According to r²SCAN+rVV10, La4ThSe4S4 [I-4, tetragonal] has an average volume per atom of 26.4 A^3/atom.
At the DFT-r2SCAN level, Th4TiN5 [Pmmn, orthorhombic] shows a K_0 of 190 GPa.